hexagonal Tb(10-10) grown on tetragonal Ga2AsP(001) [zincblende (100)]
functional: r²SCAN+rVV10
shortest distance across: 2.76 Å
interface dipole: -0.719 eV